First-principles data

We ran PBEsol+SOC on CdZr$_2$Mo [P4/mmm, #123] (remark: doubtful) and found that its average Fermi velocity is 3.449 10⁵ m/s.
When Co$_4$Cu [I4/m, #87] is calculated with MACE-MPA-0 (machine-learned potential), the formation energy is 0.1 eV/atom.
When trigonal Se [P3121] is calculated with rev-vdW-DF2 (remark: doubtful: it relaxed to a cell whose proportions differ from the given one's by over 8%), the harmonic mean of the directional hole effective masses is 0.248 m_0. As measured, Se (P3121) has a hole mass of 1.4 m_e (trigonal, density-of-states).
We ran TASK on Ni5AlSe2 [I4/mmm] (+1.5% biaxial strain in the (001) plane) and found that its reflectivity at 589 nm is 56.36 %, its refractive index at a wavelength of 589 nm is 2.596, its extinction coefficient at 589 nm is 3.296, its refractive index at a wavelength of 193 nm is 1.869 and its extinction coefficient at 193 nm is 1.391.
When MgSc2SiO6 [R-3] is calculated with OFR2 (remark: doubtful), the harmonic mean of the directional hole effective masses is 1.103 m_0.
When CoAl$_5$ [P$\bar{3}$m1, #164] is calculated with r2SCAN meta-GGA, the electronic DOS in a window of about ±0.2 eV centered on the Fermi energy is 0.406 states/eV per atom, the near-E$_F$ spin polarization is -23.74 % and the largest single-site spin moment (m$_{max}$) is 0.994 μ_B.
When AgAuS$_2$ [C2/m, #12] is calculated with r2SCAN+rVV10, the electronic DOS in a window of about ±0.2 eV centered on the Fermi energy is 0.096 states/eV per atom.
When Ga$_4$TeSe$_3$ [P6$_3$mc, #186] is calculated with HSE06@PBE, the calculated bandgap is 1.1 eV.
We ran r2SCAN meta-GGA on GaSc7N8 [R-3m] and found that its formation energy is -2.0 eV/atom.
When TaMoCN [P3m1, #156] (P3m1 order with 19% unlike pairs) is calculated with vdW-DF2, the electronic DOS in a window of about ±0.4 eV centered on the Fermi energy is 0.428 states/eV per atom.
We ran r2SCAN+D3(BJ) on 3R-Nb$_2$CS$_2$ (+1.6% uniaxial strain along [11-20], other dimensions held) and found that its average nearest-neighbor distance ⟨d$_{NN}$⟩ is 2.333 Å, its distance from niobium to the closest atom in its first coordination shell is 2.230 Å and its first-shell Nb bond distance (max.) is 2.491 Å.
When CAl$_4$Cl$_6$O [R3m, #160] (at 1 GPa) is calculated with HSE06+D3, the relative volume change is -7.864 %.